Computed values

SbVO<sub>4</sub> (space group Cmmm, orthorhombic)
functional: revPBE
theoretical band-gap energy: 0.0 eV

In<sub>4</sub>TeSe<sub>2</sub>S (space group P3m1, trigonal)
functional: HSE06@PBE
theoretical band-gap energy: 0.6 eV

Pb<sub>2</sub>BiTaO<sub>6</sub> (space group P4/mmm, tetragonal)
functional: TPSS
theoretical band-gap energy: 0.0 eV

In<sub>3</sub>ScO<sub>6</sub> (space group R3, rhombohedral), -3% biaxial strain in the (0001) plane
functional: PBEsol
theoretical band-gap energy: 2.0 eV

GeSi<sub>2</sub>O<sub>6</sub> (space group C2, monoclinic)
functional: LDA
theoretical band-gap energy: 5.2 eV

SiSSe (space group P3m1, trigonal)
functional: GW (G₀W₀@PBE)
theoretical band-gap energy: 1.4 eV

HfZrNbN<sub>3</sub> (space group Imm2, orthorhombic), +2% uniaxial strain along [100]
functional: LDA
theoretical band-gap energy: 0.0 eV

NaY<sub>2</sub>FeO<sub>6</sub> (space group R-3, rhombohedral), +3% uniaxial strain along [0001], other dimensions held
functional: mBJ
theoretical band-gap energy: 1.9 eV

In<sub>5</sub>AlP<sub>6</sub> (space group Pm, monoclinic)
functional: PBE
theoretical band-gap energy: 0.8 eV

WMoO6 (space group P4mm), +1.2% biaxial strain in the (001) plane
functional: PBE
theoretical band-gap energy: 0.2 eV

BST50 (space group Fm-3m, cubic), +3.38% shear strain between [001] and [110]
functional: PBE
theoretical band-gap energy: 1.7 eV
observed: Ba0.5Sr0.5TiO3 (alloy, Pm-3m): optical gap = 3.96 eV (film)

PbZnSSe (space group P3m1), -3% uniaxial strain along [0001]
functional: PBEsol
remark: doubtful: the gap is so narrow that the bands may be crossed or inverted
theoretical band-gap energy: 0.1 eV